According to r²SCAN+rVV10, ScP2S6 [No. 146] has a calculated band gap of 0.0 eV.